Computed values

We ran Stillinger-Weber (force field) on Hg3S2Se (P3m1) and found that its incompressibility is 62 GPa.

We ran PET-OMat-S (machine-learned potential) on AgInAsCl (I212121) and found that its incompressibility is 12 GPa.

When Al2PAs (Cm) is calculated with DFT (PBE), the incompressibility is 75 GPa.

We ran r2SCAN meta-GGA on MgCdZnO3 (P3m1) and found that its incompressibility is 121 GPa.